DFT results

formula & symmetry & system & theory & remark & result \\
\hline
Mo3Al & Pm-3n & Pd migration by the vacancy mechanism, on Mo's site, paired with a vacancy of Mo & RPBE on r2SCAN geometries & not checked against measurements; an upper bound; activation energies built on it missed their lab check & activation energy for migration in the [010] direction 3.22 eV; E$_m$ (3D), upper bound 3.62 eV; highest saddle-point energy for solute jumps, relative to the most stable solute–vacancy pair 2.33 eV \\
single W adatom on Cu(111) with Cr in a quarter of its top layer & - & - & transition-state theory on r2SCAN+rVV10 with PBEsol's prefactor & not checked against measurements; the search for paths was incomplete; a saddle lies slightly off the traced path; functionals disagree on its spin; the added element's arrangement is assumed & rate constant k$_{hop}$(25 °C) per path, easiest direction 1.1e+09 s⁻¹; rate constant k$_{hop}$(100 °C) per path, easiest direction 4.9e+09 s⁻¹; rate constant k$_{hop}$(250 °C) per path, easiest direction 2.6e+10 s⁻¹; rate constant k$_{hop}$(400 °C) per path, easiest direction 6.4e+10 s⁻¹ \\
(-111) facet of monoclinic HfO$_2$ hydroxylated to 2.3 terminal and 2.3 bridging OH sites per nm² & - & band of the Hf-O stretch of O bonded to two Hf (one mode per cell) at the reacting site after the step O-H* + O-HfCl3* → (O)2HfCl2* + HCl (earlier: HfCl4 binds at O-H and loses Cl as HCl), simulation cell of 1.3 nm² & rev-vdW-DF2 & the product may have lower forms & ⟨d⟩ of the stretching bonds 2.036 Å \\
ZnO (P63mc) with Hf on 6.25% of the Zn sites (2.6×10²¹ cm⁻³) & - & periodic array of neutral dopants, at the undoped r2SCAN lattice, site symmetry 3m, no spin-orbit coupling & TASK on r2SCAN geometries & not checked against measurements; another form is close in energy, and other methods may prefer it & electron–dopant coupling strength (RMS matrix element × cell volume, Δk = 0.60 Å⁻¹, 1.05 eV from the CB edge) 49 eV Å³ \\
non-crystalline In-Zn oxide of metal composition In:Zn = 1:3 & - & O atom (bonded to 1 In and 3 Zn; 3.46 Å from the defect) at an O vacancy (charge +2; the missing O was bonded to 4 Zn; nearest metals Zn at 1.8 Å, Zn at 1.9 Å, Zn at 2.0 Å, Zn at 2.1 Å and Zn at 3.0 Å) & LAK on r2SCAN geometries & such values missed their lab check; a learned potential made the glass & ¹⁷O NMR quadrupolar coupling parameter C_Q 0.92 MHz \\
Be-doped AlAs (F-43m, 6.8×10²⁰ cm⁻³, 3.12% of Al sites substituted) & - & without spin-orbit coupling, periodic arrangement of neutral dopant atoms, undoped bulk r2SCAN cell dimensions & LAK on r2SCAN geometries & not checked against measurements & number of free holes per dopant atom 1 \\
1e⁻/1H⁺ reduction of [WO$_2$Cl(OH)$_3$]²⁻ to [WOCl(OH)$_4$]²⁻ in water & - & - & r2SCAN-D4/SMD//B3LYP-D4 with no outer waters & the same calculation in ωB97M-V/SMD missed its lab check; the method's mean absolute error on like measurements is 0.26 V & E°_red (vs. SHE) -0.94 V \\
(0001)-oriented wurtzite Al$_{0.67}$Sc$_{0.33}$N between shorted (110)-oriented molybdenum electrodes & - & 8 cation planes thick, ordered alloy with zigzag chains of the rarer cation, at -2% biaxial strain, bcc Mo strained to fit the film, abrupt single-domain model & r2SCAN+rVV10 & this method missed its lab check; the electrode is strained by up to 6.3%; includes any change in the interface's bonding & switching-induced shift of the electron injection barrier (P away from minus toward the electrode) -0.65 eV; λ$_{eff}$ -0.023 Å \\
hydroxylated m-ZrO$_2$(001) at a bridging OH coverage of 7.5 nm⁻² & - & N atom (in C8H26HfN4; bonded to 2 C and Hf; one of 2 alike) of reacted Hf(NMe2)4 (turned into C8H26HfN4 (with H2 from the slab, on O)), areal coverage of 0.93 per square nanometer & r2SCAN+rVV10 & other products may be lower & minimum bond distance r$_{min}$(N–C) 1.44 Å; largest bonded N–C distance 1.45 Å; N–Hf bond length 2.08 Å; Δz above the uppermost heavy atom of the adsorbate-free surface 2.8 Å \\
rhombohedral LaAlO$_3$ & R-3c & magnesium-fluorine pair (MgAl–FO), ground-state configuration in each charge state & HSE06 & rough, as the host's stress is far from linear; the supercell may bias an open shell's anisotropy; it may have changed its form; a charge isn't stable at this strain; not checked against measurements & change in defect formation energy at -2% biaxial strain in the (001) plane for charge state +2, with the Fermi level at the VBM 602 meV \\
OH-functionalized amorphous InGaZnO$_4$ (6.9 groups/nm²) & - & reaction O-H* + GaCl3 → O-GaCl2* + HCl (first ligand exchange), simulation cell of area 1.16 nm² & r2SCAN+rVV10 & one patch of a glass that a learned potential made & zero-point energy correction to the activation barrier from the adsorbed state -0.03 eV; zero-point energy correction to the transition-state energy relative to the separated reactants 0.00 eV; ZPE contribution to ΔE$_{rxn}$ (separated products relative to separated reactants) -0.11 eV \\
amorphous indium tin oxide (In:Sn = 9:1 in atomic ratio) with interstitial hydrogen & - & realization no. 6 of the 153-atom cell & HSE06 (relaxed in HSE06) & a learned potential made the glass; not checked against measurements; the RPA puts such levels lower in energy & level depth E$_C$ − ε(+1/-1) with each charge at its own most stable site (charge -1 limited to the hydride form) -1.53 eV; E$_{CBM}$ − ε(+1/-1), each charge state in its own ground-state site -1.04 eV \\
zinc-blende GaAs & F-43m & vacancy-oxygen pair (VGa–OAs), total spin moment of 2 μB in the 0 charge state and 1 μB in the -1 charge state & HISS & such values missed their lab check & vertical emission energy for radiative capture of an electron by the defect in charge state 0 1.08 eV; vertical electron photoionization energy of the defect in charge state -1 1.58 eV; vertical emission energy for radiative hole capture at charge state -1 0.15 eV; vertical photoionisation energy for hole release from charge state 0 0.64 eV \\
aluminum fluoride AlF$_3$ & - & F primary knock-on atom (PKA), 176-atom α-AlF$_3$ supercell at 0 K, 2-fold Al-coordinated recoil atom, kicked ≈3° from a bond, in towards the neighbour, 3° to the nearest bond, 124° off the c axis, b = 0.1 Å for the Al atom 1.8 Å ahead & r2SCAN molecular dynamics & not checked against measurements; the pseudopotentials are a few % off in the closest collision; from the kinematics of one head-on collision with a free atom & minimum hydrogen ion kinetic energy to reach the recoil threshold for any stable defect 281 eV; minimum helium ion kinetic energy to reach the recoil threshold for any stable defect 93.6 eV; minimum boron ion kinetic energy to reach the recoil threshold for any stable defect 58.2 eV; minimum fluorine ion kinetic energy to reach the recoil threshold for any stable defect 53.8 eV; minimum argon ion kinetic energy to reach the recoil threshold for any stable defect 61.6 eV; minimum arsenic ion kinetic energy to reach the recoil threshold for any stable defect 83.4 eV \\
amorphous In-Ga oxide (In:Ga = 2:1) & - & O atom (neighbours Ga at 1.88 Å (which has 5 O), In at 2.06 Å (5 O), In at 2.29 Å (6 O), In at 2.39 Å (6 O); 2.56 Å from the defect) at interstitial H (charge -1; as H on metal; nearest metals In at 1.7 Å, Ga at 2.6 Å, In at 2.8 Å, In at 3.0 Å and In at 3.4 Å) & HSE06 ΔSCF on r2SCAN geometries & not checked against measurements; a learned potential made the glass; usually not the lowest form at this charge; includes a lasting rearrangement of the glass; without the cell's charged background, about 0.2 eV higher per unit of positive charge & E$_B$(O 1s) − ⟨E$_B$(O 1s, defect-free film)⟩ -0.05 eV \\
bare Rh(111) & - & O atom (in Cl3MoO; bonded to Mo) of the adsorbed product of the step MoOCl4 → MoOCl3* + Cl*, coverage 1.01 per nm² & PBEsol ΔSCF on r2SCAN+rVV10 geometries & its lab check passed, but had no case like this; the product may have lower forms & BE(O 1s) relative to the Fermi edge with single-line experimental calibration 529.98 eV \\
interstitial O near the interface of amorphous Al2O3 on amorphous InGa3Zn2O8 & - & 4.4 Å into the amorphous InGa3Zn2O8 from interface 1, bonded to 1 In + 2 O at charge +2, bonded to 1 Ga + 1 In + 1 Zn at charge -2 & HSE06 & one site in one model; a metastable level; the defect moves or rebonds away from this site; its depth differs with its charge; this method missed its lab check & thermodynamic charge-state transition energy (-1/-2) measured from the valence band top of amorphous InGa$_3$Zn$_2$O$_8$ 1.24 eV; E$_C$ − E$_t$ (-1/-2, a-InGa$_3$Zn$_2$O$_8$) 1.62 eV; thermodynamic charge-state transition energy (-1/-2) measured from the valence band top of amorphous Al$_2$O$_3$ 1.01 eV; E$_C$ − E$_t$ (-1/-2, a-Al$_2$O$_3$) 4.43 eV \\
pristine GaN(10-10) & - & ordered monolayer of the carboxylic acid C13H10O2 (R-COOH → RCOO* + H*, R = biphenyl-4-yl, H* on a surface anion), molecules packed at 2.43 per nm², 2 to a cell & r2SCAN+rVV10 on rev-vdW-DF2 geometries & not checked against measurements & reaction energy per molecule relative to the uncoated surface and gas-phase molecules (negative = favorable) -4.33 eV \\
wurtzite AlN & P63mc & Y on Al's site next to a vacancy of N, charge -2, spin 1/2, about Cs symmetry, nucleus: Al with 3 N at 1.93 to 1.98 Å, 2.8 Å from the atom with the most spin & PBEsol on HSE06 geometries & - & quadrupole coupling constant C$_Q$(²⁷Al) -8.96 MHz; Voronoi spin population of the atom 0.081 electrons \\
RhAl intermetallic & Pm-3m & manganese incorporated on the aluminum sublattice (MnAl), rich limits from the elemental reference phases or the onset of spontaneous vacancy formation, neglecting secondary compound phases & r²SCAN & not checked against measurements & solution energy of Mn under Rh-rich conditions, relative to bulk Mn -1.21 eV; solution energy of Mn under Al-rich conditions, relative to bulk Mn 0.58 eV \\
gas-phase reaction Ru(Me-amd)2(CO)2 → Ru(Me-amd)(CO)2 + Me-amd & - & Me-amd: N,N'-dimethylacetamidinato & a collision-limit estimate on ωB97M-V//PBE0-D3(BJ) & not checked against measurements & log10 of an upper bound on the high-pressure rate constant in s⁻¹ at 400 °C -1.6 \\
adsorbate-free Mo(110) & - & band of the C-H stretch of CH3 bonded to three Mo (the 3rd highest in wavenumber of 3 such; one mode per cell) at the reacting site after the step InMe3 → InMe2* + Me*, simulation cell of 1.1 nm² & GGA-PBEsol & the product may have lower forms & ⟨d⟩ of the stretching bonds 1.149 Å \\
V_O–N complex near the a-Hf$_{0.5}$Zr$_{0.5}$O$_2$/a-SiO$_2$ interface & - & 1.2 Å from interface 1 on the amorphous Hf$_{0.5}$Zr$_{0.5}$O$_2$ side & HISS & one site in one model; the passivant doesn't stay bonded at the defect; the defect moves or rebonds away from this site; includes a wider rearrangement of the stack; an unsure charge correction; the same calculation in HSE06 missed its lab check & thermodynamic charge-state transition energy (+5/+4) measured from the valence band top of amorphous Hf$_{0.5}$Zr$_{0.5}$O$_2$ 1.96 eV \\
hafnium zirconium oxide HfZrO$_4$ & Pc & nitrogen incorporated on the oxygen sublattice (NO), on the O sublattice with 2 Hf and 1 Zr neighbours, average bond length 2.11 Å, total magnetization 1 μB for q = +2 and 0 μB for q = +1, in a metastable structure at q = +1 & HISS + one-dimensional multiphonon theory with HSE06 coupling & the host also self-traps holes; such values missed their lab check badly, and real capture can be far faster & hole-capture cross section of the +1 charge state at room temperature, direct multiphonon process 2.9e-21 cm² \\
diamond cubic Si & Fd-3m & Au on Si's site next to interstitial Li, charge -2, atom: Au with 4 Si at 2.33 to 2.40 Å and 1 Li at 2.40 Å, part of the defect & HSE06 ΔSCF on r2SCAN geometries & such values missed their lab check, which had only other elements; the reference defect: the ground state's spin is unsure; one k-point can split like atoms by about 0.3 eV; the frozen core may make Au's shifts too large & ΔE$_B$(Au 4f) relative to Au_Si (q = -1) -1.01 eV \\
ZrSiO4 & I41/amd & La on Zr's site next to Y on Zr's site, charge 0, spin 1, about C1 symmetry, nucleus: Y with 8 O at 2.20 to 2.62 Å, part of the defect, 6.04 Å from the atom with the most spin & PBEsol on HSE06 geometries & the defect's images may have set the spin's place; the isotropic part lacks core polarization & isotropic HFCC of ⁸⁹Y 1.87 MHz; ⁸⁹Y uniaxial hyperfine constant (A∥ − a$_{iso}$)/2 -0.93 MHz \\
excess Ti atom in non-crystalline Cu$_{50}$Zr$_{50}$ & - & initial guess: largest voids, structure relaxed, mean across sites & r²SCAN & not checked against measurements; a learned potential made the glass & E$_{sol}$ vs. bulk Ti 0.55 eV; saddle-point energy of the lowest-barrier hop relative to bulk Ti 1.25 eV \\
substitutional nitrogen impurity (N_O) in amorphous In-Ga-Zn-O of composition In:Ga:Zn = 2:3:1 & - & site: O, original bonds: O–Ga 1.81 Å, O–Ga 1.87 Å, O–In 2.25 Å & r²SCAN & a learned potential made the glass; not checked against measurements, and a related check on crystals missed; the RPA puts such levels lower in energy; one site in one model & (-/+) defect level below the bottom of the conduction band 0.78 eV \\
tantalum aluminum carbide Ta$_2$AlC & P6$_3$/mmc & tin hopping between interstitial positions & optB86b-vdW on r2SCAN geometries & not checked against measurements & migration barrier within the (001) plane 1.07 eV; E$_m$ (3D), upper bound 10.44 eV; transition-state solution energy of Sn, highest saddle, vs. elemental bulk Sn 3.75 eV \\
added lanthanum atom in densified amorphous SiO$_2$ & - & charge state +3, ground-state site in each structural model, averaged over models & r²SCAN & this method missed its lab check; the glass is a bond-switching model & first-neighbour distance of the La atom 2.29 Å \\
gaseous Te(NHtBu) & - & name: (tert-butylamido)tellurium & ωB97M-V//ωB97X-D3(BJ) & not checked against measurements & adiabatic electron affinity 1.57 eV \\
the aqueous cleavage of the Al-N bond of Al(OH)2(H2O)-NHAl(OH)2(H2O) (a cluster model of AlN) by HF2⁻ with NH4⁺ & - & 3 further explicit waters, etchant at 1 mol/L, its parts already together, a path on which the metal first binds the new group & ωB97M-V/SMD//B3LYP-D4 & this method missed its lab check; includes the metal's uptake of water; the metal may hold too few waters; forms with a further bridge, which can be much lower, were left out & ΔG of TS1 for Al-F bond formation at 25 °C with respect to the separate reactants -3.2 kJ/mol; Gibbs free energy at 25 °C of intermediate Int1 (after the metal binds a new ligand other than water, before bond cleavage) referenced to the infinitely separated reactants -44.0 kJ/mol; Gibbs free energy of TS2 (Al–F bond formation) relative to the separated reactants at 25 °C -20.2 kJ/mol \\